Computed values

## InScY₂N₄ (space group P4/mmm), (001) in-plane biaxial strain of -1%
HSE results
computed band gap: 0.85 eV